DFT results

AMSET without the carriers' screening of phonons (r2SCAN's bands fitted to HSE06's, with spin-orbit coupling) gives Zn4MgTe5 (P3m1, #156) a share of polar phonons in the pure crystal's scattering of holes at 900 K of 95 %, a ratio of the best axis's peak power factor with holes at 900 K by AMSET to the worst axis's at that doping of 6.0, a peak power factor with holes at 900 K by AMSET along the best axis of 13.9 μW/(cm K²), a conductivity with 10¹⁹ holes per cm³ at 900 K by AMSET of 15 S/cm and a mobility with 10¹⁹ holes per cm³ at 900 K by AMSET of 9 cm²/(V s).
DFT-r2SCAN gives La4Ge2Bi (I-42d, #122) a width of the hyperbolic range of photon energy of 0.00 eV, a chroma C* of 2, a lightness L* of 70, a redness a* of 0.00, a yellowness b* of -2 and a least plasma energy over polarisations of 1.24 eV.
DFT-r2SCAN gives PrFeGe3 (I4mm) a formation energy of -0.40 eV per atom.
linear response in PBEsol gives CuYAs2 (P4/nmm, #129) an electron-phonon coupling λ of 0.38.
r2SCAN+U predicts that SrCuO4 (P-1, #2) has a highest vibration at Γ, without the longitudinal shift of 1198 cm⁻¹, a share of the strongest infrared line in the strength of all of 27 %, a strength of the strongest infrared line of 507 km/mol per formula unit, a strength per volume of all the infrared lines of 23.26 km/mol per Å³ and a frequency of the strongest infrared line of 662 cm⁻¹.
DFT-r2SCAN predicts that FeIr2 (Cmmm) has a largest atomic moment of 3.20 μB, a magnetisation of 0.00 T, a size of the spin polarisation at Fermi level of 0.00 % and a lead of parallel spins over the best other order of -69 meV per magnetic atom.
DFT-r2SCAN predicts that Pd2ZrIn (Fm-3m) has a shear modulus of 36 GPa and a Young's modulus of 101 GPa.
DFT-r2SCAN predicts that In2GeTe6 (C2/c, #15) has an electronic permittivity of 11.03.
Meep, on r2SCAN gives niobium ditelluride (P63mc, #186) (gap: HSE06, wavelength: 365, period: 100, width: 30, height: 300) a wire grid's transmittance at 365 nm of 35 %.
HSE06, intrinsic part, bands filled at 300 K gives Sn2ZnHgSb4 (I-4, #82) a spin Hall conductivity in HSE06 of 7 ħ/e S/cm and a spin Hall conductivity in HSE06 with the spin along its own flow of 5 ħ/e S/cm.
r2SCAN+rVV10 gives Sn2Be2AsP3(31-1) surface (C2, #5) a surface energy of 1.12 J/m².
DFT-HSE06 predicts that In2Ga4O9 (P-3c1) has a calculated band gap of 3.78 eV.
r2SCAN+rVV10 predicts that Nb5Mo (P4/mmm) has a shear modulus of 40 GPa and a Young's modulus of 111 GPa.
DD-r2SCANH with spin-orbit coupling predicts that Ca2BiO2(AsO4) (Cmc21) has a calculated band gap of 5.37 eV.
r2SCAN+DMFT at 600 K with J = 0.3 eV and a fixed double counting predicts that Fe3GaC (R-3m) (j: 0.3, double counting: fixed, bands: r2scan, kelvin: 600) has a resistivity's change with a tenth of the assumed scattering rate of 63 %.
DFT-HSE06 predicts that Al4TiO8 (C2/m) has a formation energy of -3.15 eV per atom.
Boltzmann equation in r2SCAN+U gives O3-sodium ferrite (remark: without scattering by spins) a ratio of the best direction's lattice thermal conductivity to the worst's at 300 K by the Boltzmann equation in r2SCAN+U of 1.85, a lattice thermal conductivity in its worst direction at 300 K by the Boltzmann equation in r2SCAN+U of 7.44 W/(m K) and a mean lattice thermal conductivity in r2SCAN+U at 300 K of 11.68 W/(m K).
DFT-r2SCAN predicts that Co6H (P-31m) (wavelength: 633, thickness: 10) has a yellowness b* of -3, a chroma C* of 3, a share of sunlight that a flat surface absorbs of 32 %, a transmittance of daylight through a film 10 nm thick of 13 %, a width of the hyperbolic range of photon energy of 0.00 eV and a contrast of the reflectance between polarisations at 633 nm of 3 points.
DFT-HSE06 predicts that Mg3SeS2 (Cc, #9) has a net magnetic moment of 0.00 μB per atom.
DFT-HSE06 predicts that chalcopyrite cadmium silicon phosphide (remark: without LO-TO splitting) has a highest zone-center phonon frequency of 490 cm⁻¹.
r2SCAN+rVV10 gives NdSb2 (Cmce) a bulk modulus of 63 GPa.
DFT-PBEsol gives CuRh2Pr2 (Cmce, #64) a formation energy of -0.49 eV per atom.
DFT-r2SCAN gives Sn3Cu2Pr2 (Cmcm, #63) a bulk modulus of 76 GPa.
DFT-r2SCAN predicts that Zn9Pd2Ca3 (Immm, #71) has a formation energy of -0.41 eV per atom.